## a-InGaZnO4, O atom (neighbours Ga at 1.90 Å (which has 4 O), Zn at 2.00 Å (4 O), Zn at 2.06 Å (3 O), Zn at 2.10 Å (4 O); 3.1 Å from the defect) at an O vacancy holding one H (charge 0; as H on metal; the missing O was bonded to 3 In and 1 Zn; nearest metals Zn at 1.8 Å, In at 1.9 Å, In at 2.3 Å, In at 2.3 Å and Ga at 3.5 Å)
DFT (r2SCAN) results
remark: a learned potential made the glass; it may ionize in a larger cell; this form is never the stable one in HSE06
s-projected atomic spin population (PAW sphere): 0.009 electrons
p-electron spin moment of the atom within its PAW sphere: 0.024 electrons

## amorphous In-Ga-Zn oxide (In:Ga:Zn = 3:1:1), O atom (neighbours In at 2.14 Å (which has 4 O), In at 2.21 Å (3 O), In at 2.23 Å (5 O), In at 2.28 Å (6 O); 3.11 Å from the defect) at an O vacancy with one H 2.2 Å away (charge 0; as H on metal; the missing O was bonded to 2 In and 1 Ga; the metals nearest to the vacant site are In at 1.7 Å, Ga at 1.9 Å, In at 2.9 Å, Zn at 3.2 Å and In at 3.4 Å)
DFT (r2SCAN) results
remark: a learned potential made the glass; it may ionize in a larger cell; this form is never the stable one in HSE06
s-projected atomic spin population (PAW sphere): 0.005 electrons
p-electron spin moment of the atom within its PAW sphere: 0.022 electrons

## amorphous In-Ga-O with In:Ga = 1:5, In atom (neighbours O at 2.05, 2.07, 2.10, 2.16 and 2.18 Å; nearest metal Ga at 2.99 Å; 4.82 Å from the defect) at an O vacancy (charge +1; the missing O was bonded to 3 Ga; nearest metals Ga at 1.9 Å, Ga at 2.0 Å, Ga at 2.4 Å, Ga at 2.9 Å and In at 3.7 Å)
HSE06 on r2SCAN geometries results
remark: a learned potential made the glass; this form is never the stable one in HSE06
s-projected atomic spin population (PAW sphere): 0.002 electrons
p-electron spin moment of the atom within its PAW sphere: 0.002 electrons
d-projected spin population within the atomic PAW sphere: 0.001 electrons

## amorphous Ga-Zn-O with Ga:Zn = 1:5, O atom (neighbours Ga at 1.89 Å (which has 3 O), Zn at 1.94 Å (4 O), Zn at 2.08 Å (4 O), Zn at 2.18 Å (4 O); 3.07 Å from the defect) at an O vacancy holding one H (charge 0; as H on metal; the missing O was bonded to 2 Ga and 1 Zn; nearest metals Ga at 1.8 Å, Ga at 1.8 Å, Zn at 1.9 Å, Zn at 3.3 Å and Zn at 3.4 Å)
HSE06 on r2SCAN geometries results
remark: a learned potential made the glass; it may ionize in a larger cell; this form is never the stable one in HSE06
s-projected atomic spin population (PAW sphere): 0.007 electrons
p-electron spin moment of the atom within its PAW sphere: 0.052 electrons

## amorphous oxide with a metal composition of In:Ga:Zn = 2:3:1, H atom (neighbours Ga at 1.62 Å (which has 3 O), Ga at 1.98 Å (4 O); nearest O at 2.58 and 2.62 Å) at an O vacancy holding one H (charge 0; as H on metal; the missing O was bonded to 1 In and 2 Ga; nearest metals Ga at 1.8 Å, Ga at 2.0 Å, In at 2.5 Å, In at 2.6 Å and Ga at 3.5 Å)
DFT (r2SCAN) results
remark: a learned potential made the glass; it may ionize in a larger cell; this form is never the stable one in HSE06
s-projected atomic spin population (PAW sphere): 0.004 electrons

## amorphous Ga-Zn-O with Ga:Zn = 2:1, Ga atom (neighbours O at 1.92, 1.92, 1.94 and 2.04 Å; H at 1.67 Å; nearest metal Ga at 2.72 Å; 1.67 Å from the defect) at an O vacancy holding one H (charge 0; as H on metal; the missing O was bonded to 2 Ga and 2 Zn; nearest metals Ga at 1.8 Å, Ga at 2.0 Å, Zn at 2.1 Å, Zn at 2.7 Å and Zn at 2.8 Å)
DFT (r2SCAN) results
remark: a learned potential made the glass; this form is never the stable one in HSE06
s-projected atomic spin population (PAW sphere): -0.005 electrons
p-electron spin moment of the atom within its PAW sphere: 0.007 electrons
d-projected spin population within the atomic PAW sphere: 0.012 electrons

## amorphous oxide with a metal composition of In:Ga:Zn = 2:1:2, In atom (neighbours O at 2.07, 2.10, 2.12 and 2.20 Å; nearest metal In at 3.13 Å; 2.05 Å from the defect) with the most spin in its sphere at an O vacancy with one H 3.6 Å away (charge 0; as H on metal; the missing O was bonded to 1 In, 1 Ga and 1 Zn; the metals nearest to the vacant site are In at 1.9 Å, In at 2.0 Å, In at 2.1 Å, In at 3.3 Å and In at 3.8 Å)
HSE06 on r2SCAN geometries results
remark: a learned potential made the glass; this form is never the stable one in HSE06
s-projected atomic spin population (PAW sphere): 0.072 electrons
p-electron spin moment of the atom within its PAW sphere: 0.040 electrons
d-projected spin population within the atomic PAW sphere: 0.010 electrons